First-principles data

[DD-r2SCAN] monoclinic hafnia, Cu interstitial, μ_tot(q = +1) = 0 μB, μ_tot(q = 0) = 1 μB (remark: one charge is never the lowest (negative U)): mass-weighted displacement ΔQ between charge states +1 and 0 = 3.09 amu^½ Å, ΔR_max between charge states +1 and 0 = 0.18 Å